DFT results

C5H5 adsorbed on the Al/Sc-terminated Al₃Sc(111) surface, slab area 2.03 × 10⁻¹⁴ cm² per cell by rev-vdW-DF2 (remark: not checked against measurements; the surface itself rearranges) → average formation energy per adsorbate at a coverage of 3.0 nm⁻², relative to gas-phase CH₄ and H₂ 4.61 eV, average formation energy per adsorbate at a coverage of 3.4 nm⁻², relative to gas-phase CH₄ and H₂ 4.66 eV
atomic F adsorbed on bare GaN(10-10), coverage 1.01 per nm² by rev-vdW-DF2//r²SCAN+rVV10 (remark: not checked against measurements) → adsorption energy (negative if bound) -3.88 eV, adsorption energy relative to ½ F₂ -2.70 eV
C on Si's site near the interface of nitrided SiO2 on 4H-SiC(11-20), 3.7 Å into the 4H-SiC from interface 2, at a site bonded to 4 C, Fermi level at the VBM of 4H-SiC, against graphite and Si by DFT (r2SCAN) (remark: one site in one model; not checked against measurements) → defect formation energy in charge state +1 4.38 eV, defect formation energy in charge state 0 4.12 eV, defect formation energy in charge state -1 6.86 eV, defect formation energy in charge state -2 9.87 eV
reaction Al(CH3CH(CH2)CH3)2(Cp)* → Al(CH3CH(CH2)CH3)2* + (Cp)* on Al-terminated Al3Ti(110) by harmonic transition-state theory on RPBE//rev-vdW-DF2 (remark: the reactant is unbound in this method, so this means little) → log10 of the forward rate constant in s⁻¹ at 200 °C 5.8, log10 of the forward rate constant in s⁻¹ at 300 °C 7.0, log10 of the forward rate constant in s⁻¹ at 400 °C 7.8
gaseous MoH2F2, name: difluorodihydridomolybdenum by ωB97M-V//ωB97X-D3(BJ) (remark: a ground state's spin is unsure) → energy change of the cation on relaxation from the neutral geometry (with rearrangement) -0.71 eV, energy change on structural relaxation of the anion after vertical electron attachment -0.24 eV
gaseous Ir(dmae)⁺, cation of: (2-dimethylaminoethoxo)iridium by ωB97M-V//ωB97X-D3(BJ) → ground-state multiplicity 2
Si dangling bond (backed by three Si) with added OH near the interface of nitrided SiO2 on Si(001), distance from interface 1 into the Si: 1.4 Å by hybrid DFT (HSE06) (remark: one site in one model) → M_tot (spin) for charge state 0 0.00 μB
diamond (C), interstitial tungsten diffusion, path: the lowest for long-range travel, charge 0 by DFT (r2SCAN) → diffusion energy barrier 3.97 eV
bond scission of adsorbed SiICH₃ that gives CH₃* and SiI* on the Si-terminated (101̄2) surface of NbSi₂ by harmonic transition-state theory on RPBE//rev-vdW-DF2 (remark: a pose with a barely broken bond is lower; the surface itself rearranges) → log10 of the backward rate constant in site⁻¹ s⁻¹ at 300 °C and unit coverages -1.0
the aqueous cleavage of the Si-O bond of Si(OSiH3)(OH)2-OSiH3 (a cluster model of SiO2) by HF, 4 further explicit waters, etchant at 1 mol/L, associative path by PBE0-D3(BJ)/SMD//B3LYP-D4 (remark: this method missed its lab check) → Gibbs free energy barrier at 25 °C (largest rise from the reactants or any preceding minimum) 61.1 kJ mol⁻¹, log10 k (Eyring, per bond, k in s⁻¹, 25 °C, 1 M etchant) 2.1
quartz (SiO₂) (P3₂21), pair made of a nitrogen dopant on an oxygen site and a germanium dopant on a silicon site, charge +1, spin 1, about C1 symmetry, nucleus: Si with 3 O at 1.58 Å and 1 N at 1.81 Å, 1.81 Å from the atom with the most spin by hybrid DFT (HSE06) (remark: the isotropic part lacks core polarization) → isotropic ²⁹Si hyperfine parameter A_iso 19.9 MHz, axial component b of the ²⁹Si hyperfine tensor (A∥ = a + 2b) -0.54 MHz
CHCHC* → CHC* + CH* on Ni(111) by r²SCAN+rVV10//rev-vdW-DF2 (remark: not checked against measurements) → energy change of the surface reaction, each species adsorbed on its own -0.06 eV
amorphous In-Ga-Zn-O (In:Ga:Zn = 3:1:1), In atom (with a share of the trapped electrons; neighbours O at 2.06, 2.27, 2.27 and 2.65 Å; nearest metal Ga at 2.91 Å; 3.59 Å from the defect) at interstitial H (charge -1; as a hydroxyl; nearest metals Ga at 2.4 Å, Zn at 2.7 Å, Ga at 2.8 Å, Zn at 2.8 Å and Zn at 3.0 Å) by DFT (r2SCAN) (remark: a learned potential made the glass; it may ionize in a larger cell; metals trap two of the electrons, and in HSE06 such forms are almost never as stable as charge +1; includes a lasting rearrangement of the glass) → increase in s-electron count within the atomic sphere relative to the same atom without the defect 0.20
amorphous InGaZnO4 of low density (5.24 g/cm³), O atom (bonded to 1 In, 1 Ga and 1 Zn; 2.70 Å from the defect) at interstitial H (charge -1; as H on metal; nearest metals Zn at 1.8 Å, In at 1.9 Å, In at 2.8 Å, Ga at 2.8 Å and In at 3.1 Å) by DFT (r2SCAN) (remark: such values missed their lab check; a learned potential made the glass; usually not the lowest form at this charge; the sign means little, as η is near 1) → ¹⁷O NMR quadrupolar coupling parameter C_Q 4.50 MHz, quadrupole asymmetry parameter η 0.93
MoP (P-6m2), WC-type structure, in tension along [10-10], other stresses relaxed by DFT (r2SCAN) (remark: not checked against measurements) → engineering tensile strain at peak stress 18.4 %
a-Si₃N₄ slab terminated by NH₂ (4.3 nm⁻²) and NH (4.3 nm⁻²), pyrrole adsorbed, 1.16 nm² of surface per supercell by transition-state theory on optB88-vdW//r²SCAN+rVV10 (remark: not checked against measurements; one patch of a glass that a learned potential made; the slab has a lower form) → Arrhenius activation energy for molecular desorption (250 °C) 0.71 eV, base-10 logarithm of the rate constant for desorption of the intact molecule in s⁻¹ at 150 °C 7.7, base-10 logarithm of the rate constant for desorption of the intact molecule in s⁻¹ at 250 °C 9.3, base-10 logarithm of the rate constant for desorption of the intact molecule in s⁻¹ at 350 °C 10.4, base-10 logarithm of the rate constant for desorption of the intact molecule in s⁻¹ at 450 °C 11.2
Pd + Lu system (two neutral atoms in free space), lowest-lying state found, rV(r)/(Z_1Z_2) in atomic units by scalar-relativistic r²SCAN (remark: not checked against measurements) → Coulomb screening factor for atoms 0.8 Å apart 0.0106, Coulomb screening factor for atoms 0.9 Å apart 0.00698, Coulomb screening factor for atoms 1 Å apart 0.00463, Coulomb screening factor for atoms 1.1 Å apart 0.00309, Coulomb screening factor for atoms 1.2 Å apart 0.00206, Coulomb screening factor for atoms 1.3 Å apart 0.00136
bare Ru(0001) versus methylated amorphous SiO₂ (SiOCH model) with 2.8 Si-CH₃ per nm² and 1.4 OH per nm², initial uptake of bis(ethylcyclopentadienyl)ruthenium after the inhibitor 1,2-ethanedithiol (100 Pa; a layer with a one-molecule gap in each cell wherever it stays), p_precursor = 10 Pa by transition-state theory on rev-vdW-DF2//r²SCAN+rVV10 (no better than guessing on published processes) (remark: this method missed its lab check on sticking probabilities; first steps on ideal surfaces, not a film's selectivity; one patch of a glass that a learned potential made; the slab may have a lower form; this approach missed its lab check on selectivity; uptake on Ru(0001) may be too high; uptake on SiOCH may be too high) → log10 of the Ru(0001)/SiOCH uptake rate ratio at 250 °C 17.7, log10 of the Ru(0001)/SiOCH uptake rate ratio at 350 °C 14.6
2,2,6,6-tetramethyl-3,5-heptanedione (enol) adsorbed on hydroxylated monoclinic ZrO2(-111), with 4.5 bridging OH per nm², coverage 0.56 per nm², reacted: split into C11H19O2 (on Zr) and H (on O), 1 O-H bond opened by r²SCAN+rVV10 (remark: not checked against measurements; other products may be lower) → reactive adsorption energy from the gas (negative if exothermic) -1.92 eV
Cu/Ti/Cu via interface, fcc Cu(111) on both sides, with 4 atomic planes of hcp Ti(0001), bottom-to-top order, 4:3:4 commensurate interface supercell (surface cells per layer), max. strain 0.4%, layer-to-layer twist of close-packed rows 30°, then 30°, top electrode twinned with respect to the bottom one by RPBE (remark: the same calculation in r2SCAN missed its lab check; an idealized interface) → work of adhesion Wad at the Ti/upper Cu interface 2.73 J m-2
the gas-phase oxygen transfer WOF4 + CO → WF4 + CO2 by ωB97X-D3(BJ) → q_Hirshfeld(W) in product 1 0.69 e, d(C–O) of the new bond in the second product 1.16 angstrom, Mayer bond index for the C-O bond formed in the second product 2.11, Hirshfeld charge on C in the second product 0.35 e
O + Lu system (two neutral atoms in free space), lutetium projectile, oxygen target at rest, energies in the laboratory system, classical scattering by the repulsive branch of the lowest state identified by scalar-relativistic r²SCAN (remark: not checked against measurements) → nuclear stopping cross-section εn at an incident energy of 1194 eV 489 eV Å², nuclear stopping cross-section εn at an incident energy of 3581 eV 928 eV Å², nuclear stopping cross-section εn at an incident energy of 11936 eV 1630 eV Å², nuclear stopping cross-section εn at an incident energy of 35808 eV 2390 eV Å²
bare NiSi(010), in the setting Pnma, whose b is the shortest axis, reaction Ru(tmm)(CO)3 → Ru(tmm)(CO)2* + CO* (Ru(tmm)(CO)3 = tricarbonyl(trimethylenemethane)ruthenium) at a full inhibitor layer of (dimethylamino)trimethylsilane (bound by SiMe3(NMe2) → SiC5H14N* + ½ H2; 0.9 per nm²), 1.13 nm² cell, gas at 10 Pa by transition-state theory on optB88-vdW//r²SCAN+rVV10 (remark: not checked against measurements; the product can fall back, so it assumes a further step that takes 1 s; the slab has a lower form; with estimated vibrations) → log10 of the site-normalised net rate (s⁻¹) at 150 °C, parallel reactions not considered 4.1, log10 of the site-normalised net rate (s⁻¹) at 250 °C, parallel reactions not considered 0.9, log10 of the site-normalised net rate (s⁻¹) at 350 °C, parallel reactions not considered -1.8
C49 ZrSi₂, single-crystalline, (010) top surface, in-plane current with I ⟂ [001], specularity parameter p = 0 at all surfaces by r²SCAN + a Boltzmann size-effect model (remark: not checked against measurements; its bulk resistivity comes from a calculation that missed its lab check) → line resistivity at 295 K (5 nm CD, aspect ratio 1) 57.3 μΩ-cm, line resistivity at 295 K (10 nm CD, aspect ratio 1) 35.9 μΩ-cm, line resistivity at 295 K (20 nm CD, aspect ratio 1) 24.8 μΩ-cm